With HSE06 ΔSCF on r2SCAN+rVV10 geometries, we obtain for a surface Zn atom (bonded to 4 O; 1.3 Å below the adsorbate-free surface's top heavy atom; one of 2 alike) beside the adsorbed product of the step O-ZnEt* + N2O → O-Zn(OEt)* + N2 (earlier: ZnEt2 binds at O-H and loses Et as C2H6) on (0001) face of wurtzite-structure ZnO after hydroxylation, carrying 5.6 OH bridges per nm² (adsorbate coverage of 0.92 per nm²) (remark: its lab check passed, but had no case like this; the slab has an unscreened polarization field; the slab's own field lowers the top's lines by roughly 0.2 eV against the substrate's; its calibration, in a metal, may not carry over; the product may have lower forms) a Zn 2p3/2 BE (vs. E$_{vac}$ of the adsorbate-free surface, one-point calibration to experiment) of 1024.53 eV.